First-principles data

We ran transition-state theory on RPBE//r²SCAN+rVV10 on the reaction O-Co(C5H5)* + H2O2 → O-Co(OOH)* + CpH (co-reactant's ligand exchange; following O-H* + CoCp2 → O-Co(C5H5)* + CpH; the grafted Co is bonded to one O and one OH of the surface) on silanol-terminated SiO₂(101) in the α-cristobalite structure, α_OH = 4.9 OH/nm² (single silanols only) (surface cell area 1.63 nm²) (remark: r2SCAN+rVV10 missed its lab check on barriers; a lower path may exist; a spin crossing wasn't calculated; the reference surface isn't in its lowest form; the reference surface relaxed to a lower form; the surface rearranged as it relaxed) and found that its log10 of the rate constant in s⁻¹ from the adsorbed state at 300 °C is 5.0 and its log10 of the rate constant in s⁻¹ from the adsorbed state at 400 °C is 6.3.